First-principles data

According to vdW-DF-C09, the (10-10) surface of CaPtAl (P-62m) (11.8 Å film) (remark: doubtful) has a density of states within about 0.2 eV of the Fermi level of 0.463 states/eV per atom.
According to HSE06, Ti₅CN₄ (I4/mmm, tetragonal) has a density of states within about 0.4 eV of the Fermi level of 0.315 states/eV per atom.
At the r²SCAN level, the (100) face of SmSF (P4/nmm, tetragonal) (thickness t = 3.9 Å) shows an ionization energy of 6.75 eV.
According to r²SCAN, the (001) face of Mg₄Pt₂Ga₃ (C2/m, monoclinic) (thickness t = 10.9 Å) has a work function of 3.71 eV.